GGA-PBEsol run on Pt6Ag2Zn (Fmmm), (001) plane strained biaxially by +3.6% finished: density of states within about 0.2 eV of the Fermi level = 0.978 states/eV per atom, energy relative to the unstrained cell = 23.26 meV/atom, mean in-plane stress, positive in tension = 6.159 GPa
GGA-PBEsol run on Co3Ga (Pm-3m), (001) plane strained biaxially by -1% finished: density of states within about 0.2 eV of the Fermi level = 1.599 states/eV per atom, mean Fermi velocity = 1.491 10⁵ m/s, spin polarisation near the Fermi level = -82.79 %, largest spin moment on one atom = 1.364 μB, magnetocrystalline anisotropy (positive for an easy axis) = 0.002 meV/atom, magnetocrystalline anisotropy per volume (positive for an easy axis) = 0.035 MJ/m³
HISS run on TaCo3 (Pmmn) finished: density of states within about 0.2 eV of the Fermi level = 0.341 states/eV per atom, spin polarisation near the Fermi level = -18.35 %, largest spin moment on one atom = 1.844 μB
r2SCAN meta-GGA run on Zr4MoCo (I422), constrained to the Zr4FeCo lattice finished: density of states within about 0.2 eV of the Fermi level = 1.130 states/eV per atom
r2SCAN meta-GGA run on Zn6NPBi2 (Fm-3m) (remark: doubtful) finished: density of states within about 0.2 eV of the Fermi level = 0.346 states/eV per atom
rev-vdW-DF2 run on Hf2Zr2C3O (R-3m), P = 15 GPa finished: density of states within about 0.2 eV of the Fermi level = 0.287 states/eV per atom
HSEsol run on NbMoMgC (P-3m1), constrained to the NbMoInC lattice finished: density of states within about 0.2 eV of the Fermi level = 0.492 states/eV per atom
HSE12s run on ZrTi2MoZn2 (Cmmm), under uniaxial strain of +3% in the [001] direction finished: density of states within about 0.2 eV of the Fermi level = 0.771 states/eV per atom, energy relative to the unstrained cell = 4.446 meV/atom, uniaxial stress, positive in tension = 2.394 GPa
LAK run on YAu2InAl (P4/nmm) (remark: doubtful) finished: density of states within about 0.2 eV of the Fermi level = 0.385 states/eV per atom
r²SCAN-L run on SnTiSe3Te (Cm) finished: density of states within about 0.2 eV of the Fermi level = 0.197 states/eV per atom
r2SCAN meta-GGA run on BaIrRh2In4 (R-3m), under biaxial strain of +4.5% in the (11-20) plane, other dimensions fixed finished: density of states within about 0.2 eV of the Fermi level = 0.579 states/eV per atom, energy relative to the unstrained cell = 41.52 meV/atom, mean in-plane stress, positive in tension = 5.717 GPa
GGA-PBEsol run on TiMn2 (Fd-3m), tetrahedral spin order (remark: doubtful) finished: density of states within about 0.2 eV of the Fermi level = 1.610 states/eV per atom
revTPSS run on HfMo2Si2C5 (P3m1) finished: density of states within about 0.2 eV of the Fermi level = 0.211 states/eV per atom
GGA-PBEsol run on ZrNi2Si2 (I4/mmm), +4.5% shear strain between [100] and [001] finished: density of states within about 0.2 eV of the Fermi level = 0.578 states/eV per atom, energy relative to the unstrained cell = 8.721 meV/atom, shear stress = 4.625 GPa
GGA-PBEsol run on Ni4In3Sn2Sb (P3m1), -1.2% biaxial strain in the (0001) plane finished: density of states within about 0.2 eV of the Fermi level = 0.374 states/eV per atom, energy relative to the unstrained cell = 2.522 meV/atom, mean in-plane stress, positive in tension = -1.819 GPa
rev-vdW-DF2 run on TaW6Cu (P4/mmm) finished: density of states within about 0.2 eV of the Fermi level = 0.622 states/eV per atom
GGA-PBEsol run on RhSbS (Pmn21) finished: density of states within about 0.2 eV of the Fermi level = 0.050 states/eV per atom, shear modulus (Hill average) = 68.69 GPa, Young's modulus (Hill average) = 176.4 GPa, Poisson's ratio (Hill average) = 0.284, longitudinal speed of sound in a polycrystal = 5.475 km/s, transverse speed of sound in a polycrystal = 3.009 km/s
DFT-LDA run on η2-AlCu, (001) plane strained biaxially by +2.25% finished: density of states within about 0.2 eV of the Fermi level = 0.215 states/eV per atom
r2SCAN meta-GGA run on V3RhPt4 (Amm2), P = 4 GPa finished: density of states within about 0.2 eV of the Fermi level = 0.971 states/eV per atom
HSE06 hybrid DFT run on Mg4CuGa (I422), (110) plane strained biaxially by +1.6% finished: density of states within about 0.2 eV of the Fermi level = 0.298 states/eV per atom
r2SCAN meta-GGA run on Zr2Si2CGe3 (Cmm2) finished: density of states within about 0.2 eV of the Fermi level = 0.388 states/eV per atom
DFT-LDA run on ZrPd5Ga (P4/mmm), uniaxial [001] strain of +2%, laterally clamped finished: density of states within about 0.2 eV of the Fermi level = 0.179 states/eV per atom
rMS-RPBEl run on Fe3CoMnNi (P4mm) finished: density of states within about 0.2 eV of the Fermi level = 0.999 states/eV per atom, spin polarisation near the Fermi level = -38.77 %, largest spin moment on one atom = 2.910 μB
HSE06 hybrid DFT run on Cd4PbTe5 (R-3m), P = 3 GPa (remark: doubtful) finished: density of states within about 0.2 eV of the Fermi level = 0.146 states/eV per atom
GGA-PBEsol run on Cu3BiSe4 (I-42m) finished: density of states within about 0.2 eV of the Fermi level = 0.602 states/eV per atom
TM run on CoSn2Si2 (C2/m) finished: density of states within about 0.2 eV of the Fermi level = 0.467 states/eV per atom
vdW-DF-C09 run on NbNi (Pmma), +2.4% uniaxial strain along [001], other dimensions held finished: density of states within about 0.2 eV of the Fermi level = 1.092 states/eV per atom, mean Fermi velocity = 2.960 10⁵ m/s
MS0 run on Ti4CoPt (P4/mmm) finished: density of states within about 0.2 eV of the Fermi level = 0.606 states/eV per atom, spin polarisation near the Fermi level = 0.21 %, largest spin moment on one atom = 1.335 μB
SG4 run on TiSi (Cmmm), uniaxial [001] strain of +1.5%, laterally clamped finished: density of states within about 0.2 eV of the Fermi level = 0.542 states/eV per atom, mean Fermi velocity = 4.319 10⁵ m/s, energy relative to the unstrained cell = 2.359 meV/atom, uniaxial stress, positive in tension = 3.879 GPa
optB88-vdW run on SrLi4Ge3 (P4/mmm) finished: density of states within about 0.2 eV of the Fermi level = 0.461 states/eV per atom
DFT-LDA run on Ta2W7 (P-3m1) finished: density of states within about 0.2 eV of the Fermi level = 0.360 states/eV per atom
r²SCAN+rVV10 run on CoRuCuAl2 (P4mm) finished: density of states within about 0.2 eV of the Fermi level = 0.652 states/eV per atom